Simulation summary

At the HSE06 ΔSCF on r2SCAN geometries level, a random atom in amorphous phase of In-Ga-Zn-O with 2:3:1 cation stoichiometry (in the absence of defects) (remark: not checked against measurements; a learned potential made the glass) shows an O 1s XPS binding-energy shift from the element's average in the defect-free film (mean over the 4 sites 3-fold coordinated by Ga) of 0.67 eV, an O 1s core-level shift (CLS) from the mean O 1s binding energy of the defect-free film, averaged over the 9 sites with 2 In and 1 Ga nearest neighbours of -0.26 eV, an O 1s core-level shift (CLS) from the mean O 1s binding energy of the defect-free film, averaged over the 3 sites with 2 In and 2 Ga nearest neighbours of 0.53 eV, an O 1s ⟨ΔEb⟩ over the 6 sites with bonds to 2 In, 1 Ga and 1 Zn (zero at the mean O binding energy of the film without defects) of -0.37 eV, an O 1s core-level shift (CLS) from the mean O 1s binding energy of the defect-free film, averaged over the 13 sites with 1 In and 2 Ga nearest neighbours of 0.01 eV and an O 1s ⟨ΔEb⟩ over the 4 sites with bonds to 1 In, 2 Ga and 1 Zn (zero at the mean O binding energy of the film without defects) of 0.32 eV.
At the LAK ΔSCF on r2SCAN geometries level, an O atom (neighbours Zn at 2.05 Å (which has 4 O), In at 2.16 Å (5 O), In at 2.16 Å (5 O), In at 2.38 Å (6 O); 2.57 Å from the defect) at an O vacancy holding one H (charge -1; as H on metal; the missing O was bonded to 1 Ga and 2 Zn; nearest metals Zn at 1.6 Å, Ga at 1.6 Å, Zn at 2.6 Å, Zn at 2.7 Å and Zn at 3.4 Å) in amorphous In-Ga-Zn oxide (In:Ga:Zn = 2:1:1) (remark: not checked against measurements; a learned potential made the glass; it may ionize in a larger cell; metals trap two of the electrons, and in HSE06 such forms are almost never as stable as charge +1; without the cell's charged background, about 0.2 eV higher per unit of positive charge) shows an O 1s binding energy relative to the average for oxygen in the defect-free film of -0.43 eV.
According to PBEsol ΔSCF on r2SCAN+rVV10 geometries, an O atom (in ClMoO2; bonded to Mo; one of 2 alike) of the adsorbed product of the step Ge-H* + MoO2Cl2 → Ge-MoO2Cl* + HCl on Ge(111), with one H on each top Ge atom (coverage 0.80 per nm²) (remark: not checked against measurements; the product may have lower forms; less sure, as electrons probably drifted into a level that the hole pulls down) has an O 1s XPS chemical shift referenced to the O atom bonded to Mo in the free MoO2Cl2 molecule of -3.13 eV.
At the HSE06 ΔSCF level, an O atom (bonded to 1 Si at 1.62 Å and 2 Hf at 2.21 to 2.30 Å; 2.2 Å from the defect's centre; 5.3 Å into the amorphous HfSiO4 from the interface) at an O vacancy (charge 0; 5.7 Å into the amorphous HfSiO4 from the interface) in a stack of HfSiO4 on Si(001) (remark: atoms' shifts narrowly missed their lab check; one small model of the interface) shows an O 1s core-level shift relative to the same atom in the defect-free structure of 0.04 eV.
According to HSE06 ΔSCF on r2SCAN+rVV10 geometries, an O atom (bonded to H and C; accepting an H bond from O, donating 2 H bonds to O) of intact adsorbed acetylacetone (enol) on hydroxylated anatase TiO2(001), with 4.7 terminal OH per nm² (coverage 0.78 per nm²) (remark: not checked against measurements; the real surface's full reconstruction is left out) has an O 1s BE shift vs. O bound to H and C in Hacac vapor of 0.40 eV.
According to r2SCAN ΔSCF, an O atom (bonded to 2 Si at 1.62 to 1.65 Å with an angle of 141°; 1.9 Å from the defect's centre; 3.3 Å into the amorphous SiO2 from the electrode's outer plane) at an O vacancy (1.7 Å into the amorphous SiO2 from the electrode's outer plane) in a stack of W(110)–amorphous SiO2–W(110) junction with O added at an areal density of 1.8 nm⁻² (remark: atoms' shifts narrowly missed their lab check; one small model of the interface; the stack has a lower, rebuilt form) has an O 1s core-level shift relative to the same atom in the defect-free structure of -0.72 eV.
According to PBEsol ΔSCF on r2SCAN geometries, a zirconium-for-scandium substitution in C-type Sc2O3 (charge +1, on the Sc site with 6 O at 2.08 to 2.16 Å, atom: O with 1 Zr at 2.08 Å and 3 Sc at 2.12 to 2.20 Å, 2.1 Å from the defect) (remark: such values missed their lab check) has an O 1s core-level shift (CLS) referenced to the ideal bulk crystal of 0.58 eV.
According to PBEsol ΔSCF on HSE06 geometries, an O atom (bonded to 3 Al at 1.77 to 1.83 Å; 1.9 Å from the defect's centre; 3.2 Å into the amorphous Al2O3 from the interface) at an O vacancy (charge +2; 4.2 Å into the amorphous Al2O3 from the interface) in a stack of amorphous ZrO2 film on amorphous Al2O3 (remark: atoms' shifts narrowly missed their lab check; one small model of the interface; includes a wider rearrangement of the stack; includes this model's interface dipole) has an O 1s binding energy shift relative to the average inside the defect-free amorphous ZrO2 of 1.38 eV, an O 1s binding energy shift due to initial-state effects, relative to the line averaged over the interior of the amorphous ZrO2 before the defect is introduced of 0.10 eV and a final-state contribution to the O 1s core-level shift relative to the mean line inside defect-free amorphous ZrO2 of 1.28 eV.
At the HSE06 ΔSCF level, an O atom (bonded to 1 H at 0.96 Å, 1 Si at 1.68 Å and 1 In at 2.39 Å; bonded to the added H; 2.0 Å into the amorphous SiO2 from the interface) at interstitial H (charge +1; 2.8 Å into the amorphous SiO2 from the interface) in a stack of a-SiO2/a-InGaZnO4 stack (model 2) (remark: atoms' shifts narrowly missed their lab check; one small model of the interface; includes this model's interface dipole) shows an O 1s binding energy shift relative to the average inside the defect-free amorphous InGaZnO4 of 3.73 eV.
At the HSE06 ΔSCF level, an O atom (bonded to 3 Al at 1.74 to 1.96 Å; 2.8 Å from the defect's centre; 2.2 Å into the amorphous Al2O3 from the interface) at an O vacancy with added S (charge 0; 0.1 Å into the amorphous Al2O3 from the interface) in a stack of amorphous Al2O3 on amorphous InGaZn4O7 (remark: atoms' shifts narrowly missed their lab check; one small model of the interface; includes a wider rearrangement of the stack) shows an O 1s binding energy shift relative to the average inside the defect-free amorphous Al2O3 of -0.77 eV.
According to PBEsol ΔSCF on r2SCAN geometries, the complex formed by a calcium-for-aluminum substitution and a gallium-for-aluminum substitution in alpha-Al2O3 (R-3c, #167) (charge -1, atom: O with 2 Al at 1.80 to 1.90 Å, 1 Ga at 1.88 Å and 1 Ca at 2.28 Å, 1.9 Å from the defect) (remark: such values missed their lab check) has an O 1s core-level shift (CLS) referenced to the ideal bulk crystal of -0.89 eV.
According to r2SCAN ΔSCF on r2SCAN+rVV10 geometries, an O atom (in AlClHO; bonded to H and Al; accepting an H bond from O) of the adsorbed product of the step O-AlCl2* + H2O → O-AlCl(OH)* + HCl (earlier: AlCl3 monomer binds at O-H and loses Cl as HCl) on hydroxylated (0001) surface of hexagonal La2O3 with 10.0 OH groups per nm² (θ = 0.83 nm⁻²) (remark: not checked against measurements; one of several forms of this termination; the surface is metastable, as it has a lower form; the product may have lower forms; a little less sure, as it converged slowly) has an O 1s chemical shift referenced to the oxygen atom bonded to 2 H in the free H2O molecule of -4.27 eV and an O 1s final-state shift (screening part only) vs. O bonded to 2 H in H2O(g) of -2.33 eV.